{"compound": "gas-phase reaction NbCl5(NCMe) → NbCl5 + MeCN", "system": "NCMe: acetonitrile", "method": "PBE0-D3(BJ)", "initial-state Nb-N bond length for the ligand that is lost [Å]": 2.299, "Wiberg-Mayer bond order to the leaving group (total)": 0.32, "relaxed force constant of the breaking bond [N/m]": 89, "net Bader charge on the leaving group in the reactant [e]": 0.07, "De (frozen fragment geometries) [kJ/mol]": 105}
{"compound": "gas-phase reaction NbCl5(NMe3) → NbCl5 + NMe3", "method": "PBE0-D3(BJ)", "initial-state Nb-N bond length for the ligand that is lost [Å]": 2.528, "Wiberg-Mayer bond order to the leaving group (total)": 0.29, "relaxed force constant of the breaking bond [N/m]": 55, "net Bader charge on the leaving group in the reactant [e]": 0.12, "De (frozen fragment geometries) [kJ/mol]": 151}
{"compound": "gas-phase reaction NbF4(NMe2) → NbF4 + NMe2", "method": "PBE0-D3(BJ)", "initial-state Nb-N bond length for the ligand that is lost [Å]": 1.910, "Wiberg-Mayer bond order to the leaving group (total)": 1.16, "relaxed force constant of the breaking bond [N/m]": 392, "net Bader charge on the leaving group in the reactant [e]": -0.31, "De (frozen fragment geometries) [kJ/mol]": 390}
{"compound": "gas-phase reaction NbCl4(NEt2) → NbCl4 + NEt2", "method": "PBE0-D3(BJ)", "initial-state Nb-N bond length for the ligand that is lost [Å]": 1.887, "Wiberg-Mayer bond order to the leaving group (total)": 1.28, "relaxed force constant of the breaking bond [N/m]": 424, "net Bader charge on the leaving group in the reactant [e]": -0.21, "De (frozen fragment geometries) [kJ/mol]": 403}
{"compound": "gas-phase reaction Nb(NtBu)(NEtMe)3 → Nb(NtBu)(NEtMe)2 + NEtMe", "method": "PBE0-D3(BJ)", "initial-state Nb-N bond length for the ligand that is lost [Å]": 2.000, "Wiberg-Mayer bond order to the leaving group (total)": 0.91, "relaxed force constant of the breaking bond [N/m]": 298, "net Bader charge on the leaving group in the reactant [e]": -0.53, "De (frozen fragment geometries) [kJ/mol]": 381}
{"compound": "the gas-phase reaction NbCl4(NCO) → NbCl4 + NCO", "method": "PBE0-D3(BJ)", "initial-state Nb-N bond length for the ligand that is lost [Å]": 1.974, "Wiberg-Mayer bond order to the leaving group (total)": 0.87, "relaxed force constant of the breaking bond [N/m]": 312, "net Bader charge on the leaving group in the reactant [e]": -0.53, "De (frozen fragment geometries) [kJ/mol]": 383}